[hybrid DFT (HSE06)] N dangling bond (backed by two Si) near the interface of Si3N4 on GaN(1-100), 3.1 Å into the amorphous Si3N4 from interface 1, total charge 0, reaction: N• + H2 → N-H + H (remark: one path at one site in one model; not checked against measurements): energy of the initial state relative to the neutral dangling bond alone and H2 in the gas = 0.86 eV, energy of the transition state relative to the neutral dangling bond alone and H2 in the gas = 1.15 eV, energy of the final state relative to the neutral dangling bond alone and H2 in the gas = 0.22 eV, reaction energy from separated reactants to separated products = 0.09 eV